Computed values

* TlBr (Cmcm): GGA-PBE enthalpy of formation -0.86 eV atom⁻¹ [experiment: TlBr (Pm-3m): formation enthalpy = -173.2 kJ/mol (298.15 K)]
* NaOH (I4/mmm, #139): r2SCAN+rVV10 calculated density 1.27 g/cm3, E_coh 3.50 eV atom⁻¹ [experiment: NaOH (Cmcm): density = 2.03 g/cm³, cohesive energy = 999.75 kJ/mol (298 K)]
* CaEu3N2H2 (Cm): r²SCAN volume per atom 17.0 Å³/atom
* RhBaPF (P4/nmm, #129): GGA-PBE enthalpy of formation -2.06 eV atom⁻¹
* CoS2O7 (C2, #5): PBEsol+U+V d-state share of the valence band edge calculated with PBEsol+U+V 3 %, average linear-response Hubbard U 8.70 eV, mean linear-response V (metal–ligand) 1.39 eV
* Ta3C2P (P63/mmc, #194): r²SCAN incompressibility 286 GPa
* LaKSiS4 (P21/m, #11): GGA-PBE computed minimum direct energy gap 2.76 eV
* GaPt5Ba5 (Amm2, #38): r²SCAN volume per atom 29.0 Å³/atom